crystal, space group, case, theory, remark, result
AlP1−xAsx (x = 0.108), No. 216, random solid solution, r2SCAN, -, enthalpy of mixing 2.0 meV per atom; regular-solution coefficient of the mixing energy 0.041 eV per shared site; density 2.50 g/cm^3; relative volume deviation from Vegard's law -0.1 %
M'-LuTaO4, No. 13, "N_O, 4g position, fractional coordinates 0.27, 0.43, -0.0, growth environment where the defect forms most readily", r2SCAN with HSE06 band edges, further charges may be stable, defect formation enthalpy with the Fermi energy at midgap 1.42 eV
Sr4Mg3Ag, No. 123, "(104) slab, top layer Sr4Mg3Ag, then Sr4Mg3Ag", r2SCAN, -, isotropic part of the surface stress tensor (positive for tension) 0.1 N/m
4H-SiC, -, (As_Si + H_i) complex, HSE06, -, binding energy E_b (energy cost of separating the pair) for Fermi energy at the valence band edge -0.36 eV; binding energy E_b (energy cost of separating the pair) for Fermi energy at mid-gap 0.03 eV; binding energy E_b (energy cost of separating the pair) for Fermi energy at the conduction band edge 0.43 eV; binding energy E_b (energy cost of separating the pair) for neutral defects 2.37 eV
rhombohedral Al4C3, -, "(10-11) slab, top layer Al, then C, Al and C, from the bulk band edges", HSE06, -, E_vac − E_CBM 2.53 eV
C6H8KN5O2, No. 15, "(10-1) slab, top layer half a plane of K, then 2 H", r2SCAN+rVV10, -, E_CBM − E_SS (lowest unoccupied surface state) 0.26 eV; isotropic part of the surface stress tensor (positive for tension) 0.0 N/m
Ti5NbO12, No. 12, "(010) slab, top layer 3 O, then Ti5NbO6", r2SCAN, -, work function Φ 4.86 eV
Mg2Sn2AsP3, C2, "(11-1) surface, ending in MgSnAsP over MgSnP2, from the bulk band edges", HSE06, -, ionization potential 5.83 eV